{"compound": "InAs", "space_group": "F-43m", "system": "under a constant hydrostatic tension of 2 GPa, in tension along [111], other stresses relaxed, stress and strain counted from the hydrostatic state", "method": "DFT (r2SCAN)", "shortest In-As distance (among the unstrained crystal's neighbours, at the highest stress) [Å]": 2.7, "longest In-As distance (among the unstrained crystal's neighbours, at the highest stress) [Å]": 3.04}